First-principles data

At the r²SCAN+rVV10 level, a surface O atom (bonded to 3 Hf; 1.8 Å below the surface's top heavy atom; one of 4 alike) of aminated monoclinic HfO2(001), with 3.8 bridging NH2 and 3.8 bridging OH per nm² (remark: the surface is metastable, as it has a lower form) shows a min. O-Hf bond distance of 2.05 Å and a max. O-Hf bond distance of 2.22 Å.